Calculated properties

When Nb12SnSb3 (Pmmm) is calculated with r²SCAN, the computed band gap is 0.00 eV.